According to DFT-r2SCAN, polar orthorhombic (Pca21) HfO2 with Ca on 3.12% of the cation sites and compensating vacancies on 1.56% of the O sites ((111) film at 0% biaxial strain, one quasi-random Hf31CaO63 cell, single domain, axis 1 the long one and 3 along the polarization as counted from fluorite) (remark: not checked against measurements) has a stiffness coefficient C11 of 372 GPa, a stiffness coefficient C22 of 399 GPa, a stiffness coefficient C33 of 398 GPa, a stiffness coefficient C23 of 130 GPa, a stiffness coefficient C13 of 111 GPa and a stiffness coefficient C12 of 143 GPa.
According to a collision-limit estimate on r2SCAN-D4//PBE0-D3(BJ), the gas-phase reaction W(NtBu)2(NH2)2 → W(NtBu)2(NH2) + NH2 (remark: not checked against measurements) has a common logarithm of an upper bound on the high-pressure-limit rate constant in s⁻¹ at 200 °C of -24.0, a common logarithm of an upper bound on the high-pressure-limit rate constant in s⁻¹ at 300 °C of -16.6 and a common logarithm of an upper bound on the high-pressure-limit rate constant in s⁻¹ at 400 °C of -11.4.
At the r2SCAN-D4//ωB97X-D3(BJ) level, the gas-phase dissociation Co(iPr-amd) → Co + iPr-amd (iPr-amd: N,N'-diisopropylacetamidinato) (remark: not checked against measurements) shows a bond dissociation energy D_0 of 3.04 eV.
According to rev-vdW-DF2, Zn(C2H5)(hfac) adsorbed on Rh(111) (hfac: hexafluoroacetylacetonate) (remark: this method missed its lab check) has an adsorption energy (negative values indicate binding) of -2.57 eV and a formation energy w.r.t. Zn(s) + CH4(g) + H2O(g) + HF(g) + H2(g) of 8.70 eV.
At the rev-vdW-DF2 on r2SCAN+rVV10 geometries level, one B atom on free-standing monolayer h-BN with a divacancy (at the landing position) shows a total spin moment Ms of 1 Bohr magnetons.
According to PBE0-D3(BJ)//ωB97X-D3(BJ), the gas-phase dissociation RuCpEt(CO)2 → RuCpEt(CO) + CO (remark: not checked against measurements) has a bond dissociation energy D_0 of 1.65 eV.
At the rev-vdW-DF2//r2SCAN+rVV10 level, the reaction Al* + 3 F* + 2 CH4(g) → Al vacancy + AlF(CH3)2(g) + 2 HF(g) at a top Al atom (originally bonded to 5 F) on non-crystalline AlF3 (in-plane supercell area: 1.39 nm2) (remark: r2SCAN+rVV10 missed its lab check on which materials etch; one site of one small amorphous model) shows an overall reaction energy per removed atom of 7.32 eV.
According to DFT-r2SCAN, an O atom (bonded to 2 In and 1 Ga; 2.78 Å from the defect) at an O vacancy holding two H (charge 0; as two H on metals; the missing O was bonded to 3 In and 1 Zn; nearest metals In at 2.1 Å, In at 2.2 Å, Zn at 2.3 Å, In at 3.1 Å and In at 3.2 Å) in a-In–Ga–Zn–O with cation ratio In:Ga:Zn = 10:1:1 (remark: such values missed their lab check; a learned potential made the glass) has a ¹⁷O NMR quadrupolar coupling parameter C_Q of 4.48 MHz and an EFG tensor asymmetry of 0.52.
According to rev-vdW-DF2, the surface reaction MoO2I2(a) → MoO2I(a) + I(a) on the Si termination of hexagonal MoSi2(10-11) (remark: this method puts whole depositions too far uphill; the surface itself rearranges) has an energy of reaction with all species adsorbed separately of -0.55 eV.
At the HSE06 on r2SCAN geometries level, an In atom (bonded to 6 O at 2.09 to 2.44 Å) in amorphous In-Zn mixed oxide with a molar In-to-Zn ratio of 1:3 (defect-free, melt-quenched sample 4) (remark: such values missed their lab check, which had only other elements; a learned potential made the glass; the sign means little, as η is near 1) shows a ¹¹⁵In quadrupole coupling C_Q (eQV_zz/h) of -208 MHz.
According to DFT-r2SCAN, the 12 O atoms (those within 4 Å of the defect) at an O vacancy holding one H (charge +1; as H on metal; the missing O was bonded to 2 In and 1 Ga; nearest metals Ga at 1.7 Å, In at 2.1 Å, In at 2.8 Å, Ga at 3.1 Å and Ga at 3.2 Å) in amorphous In-Ga mixed oxide with a molar In-to-Ga ratio of 1:1 (remark: not checked against measurements; a learned potential made the glass; without the cell's charged background, about 0.2 eV higher per unit of positive charge) has a mean O 1s ΔBE (initial state, same atoms, defective minus defect-free) of 0.11 eV.
According to HSE06-D3(BJ)//r2SCAN+rVV10, the reaction H2 → H* + H* (dissociative adsorption) on bare α-Al2O3(0001) (1.37 nm² cell) (remark: not checked against measurements) has a precursor-state adsorption energy before reaction (negative = bound) of -0.25 eV and a reaction energy ΔE, separated reactants → product of -0.57 eV.